Computed values

Pca2₁ ZrO2 with 6.25% Ga on cation sites, compensated by vacancies on 1.56% of O sites, (001) film, -2% epitaxial strain, one Zr30Ga2O63 SQS supercell
functional: r2SCAN+rVV10
crystallographic density: 6.143 g/cm3
effective polar optical phonon frequency: 295 cm^-1

glassy HfAl2O5, from 5 simulation cells, each containing 112 atoms
functional: r2SCAN+rVV10
remark: a learned potential made the glass
density: 5.81 g/cm³

tetragonal (P42/nmc) HfO2 co-doped with 6.25 at.% La and 3.12 at.% Mo (cation basis), stress-free, Hf29La2MoO64 SQS supercell, one configuration
functional: r2SCAN+rVV10
remark: the tetragonal cell is distorted, and is tetragonal only on average
crystallographic density: 10.092 g/cm3
effective polar optical phonon frequency: 227 cm^-1

CuAl [C2/m], randomly placed Cu atoms on Al sites, 6.0 per 100 lattice sites, or 12% of the Al sites
functional: PBEsol
volumetric mass density: 5.87 g/cm3
volume change relative to the perfect crystal with the same number of lattice sites (uncertainty at least 0.5 percentage points): -1.4 %

non-crystalline Ta60Si15N25, quenched from the melt
functional: PBEsol
remark: a learned potential made the glass
mass-to-volume ratio m/V: 13.5 g/cm3

wurtzite-structure GaN containing 25 at.% magnesium and 25 at.% zirconium relative to total cations, stress-free, Ga24Mg12Zr12N48 SQS supercell, one configuration
functional: r2SCAN+rVV10
crystallographic density: 5.122 g/cm3
effective polar phonon frequency normal to the c axis: 523 cm^-1
effective polar phonon frequency (∥ c): 405 cm^-1

cerium-doped tetragonal-phase HfO2 (P42/nmc), doping level 12.5% of cation sites, 0% biaxial strain relative to the polar phase's (111) plane, lowest-energy orientation for this phase, one Hf28Ce4O64 SQS cell
functional: r2SCAN+rVV10
remark: the tetragonal cell is distorted, and is tetragonal only on average
crystallographic density: 10.041 g/cm3
effective polar optical phonon frequency: 271 cm^-1

wurtzite Al0.67Sc0.33N with 8.33% Y on the cation sublattice, (0001) film, -1% epitaxial strain, one Al28Sc16Y4N48 SQS supercell
functional: r2SCAN+rVV10
crystallographic density: 3.623 g/cm3
effective polar phonon frequency normal to the c axis: 588 cm^-1
effective polar phonon frequency (∥ c): 479 cm^-1